DFT results

| crystal | symmetry | system | method | remark | result |
|---|---|---|---|---|---|
| pseudomorphic Al0.25Ga0.75N on GaN(0001) | - | N atom (bonded to 1 Al at 1.90 Å and 3 Ga at 1.94 to 1.97 Å; 3.2 Å from the defect's centre; 1.6 Å into the Al0.25Ga0.75N from the interface at the N face (000-1) of GaN) at an N vacancy (charge +1; 1.6 Å into the Al0.25Ga0.75N from the interface at the N face (000-1) of GaN) in a stack | HSE06 | one small model of the interface; the alloy is an ordered stand-in | IAO partial charge on N in the ground state -0.90 e |
| amorphous In-Zn-O with In:Zn = 2:1 | - | O atom (bonded to 2 In and 1 Zn; 2.99 Å from the defect) at an O vacancy holding one H (charge +1; as H on metal; the missing O was bonded to 2 In and 2 Zn; nearest metals Zn at 2.2 Å, Zn at 2.3 Å, In at 2.3 Å, In at 2.6 Å and In at 3.0 Å) | r²SCAN | not checked against measurements; a learned potential made the glass; without the cell's charged background, about 0.2 eV higher per unit of positive charge; with the core hole its sign may differ | initial-state oxygen 1s core-electron binding energy minus its mean value in the film without defects -0.17 eV; initial-state contribution to the O 1s binding energy shift, referenced to the same atom with no defect present 0.08 eV |
| amorphous Ga-Zn-O with Ga:Zn = 1:5 | - | Zn atom (bonded to 3 O and 1 H; to 4 O without the defect; 1.90 Å from the defect) at an O vacancy holding two H (charge +2; as one H on metal and a hydroxyl; the missing O was bonded to 2 Ga and 1 Zn; nearest metals Ga at 1.7 Å, Zn at 2.0 Å, Ga at 2.9 Å, Zn at 3.0 Å and Ga at 3.3 Å) | LAK on r2SCAN geometries | such values missed their lab check; a learned potential made the glass | C_Q(⁶⁷Zn) 27.6 MHz |
| polar orthorhombic (Pca21) ZrO2 with Lu on 6.25% of the cation sites and compensating vacancies on 1.56% of the O sites | - | clamped to the polar phase's (001) plane at +2% biaxial strain, in its own lowest orientation, one quasi-random Zr30Lu2O63 cell | HSE06 on r2SCAN+rVV10 geometries | not checked against measurements | highest occupied electronic level measured from that of the polar Pca2_1 film, with energies lined up at the anions -0.02 eV; conduction band minimum relative to that of the polar Pca21 film (aligned at the anions) 0.04 eV |
| Ag monomer on W(211) | - | - | r2SCAN+rVV10 | this method missed its lab check on barriers; the slab's magnetism may be an artefact | adatom migration barrier for hopping in the most favourable direction 0.248 eV |
| F-43m phase of BP with Mg-for-B substitution at 6.25% of the B positions (doping level 2.7×10²¹ cm⁻³) | - | neutral dopants arranged periodically, fixed undoped r2SCAN cell, without spin-orbit interaction | HSE06 on r2SCAN geometries | not checked against measurements; its carriers are neither clearly free nor bound; the valence band edge is ill-defined | energy of the lowest VBM-derived level in the doped crystal relative to the undoped VBM -1.136 eV; SW of the lowest VBM sublevel 27 %; doping-induced shift of the second-lowest sublevel of the split valence band edge 0.647 eV; weight of the second-lowest split VBM level in the spectral function 67 % |
| cleavage of the Si–O bond of a Si(OH)$_2$-O unit in the ring cluster Si(OH)$_2$O(SiH$_2$O)$_4$ (modelling SiO$_2$) by HF$_2$⁻ in aqueous solution | - | microsolvated by 3 extra waters, 1 mol/L etchant, associative route | PBE0-D3(BJ)/SMD//B3LYP-D4 | this method missed its lab check; no saddle was found, so a constrained structure stands in for it | free-energy change from the separated reactants to the second transition state (Si–O bond scission accompanied by hydrogen transfer) at 25 °C 45.4 kJ mol⁻¹ |
| hexagonal V$_2$AlC | P6$_3$/mmc | La diffusion by exchange with a vacancy, Al-site substitutional–vacancy pair, vacancy also on the Al site | r²SCAN | this method missed its lab check; may not be converged with the cell's size; diffusion in real samples may be far faster | Q with thermal equilibrium vacancies (relative to bulk Al) 2.95 eV |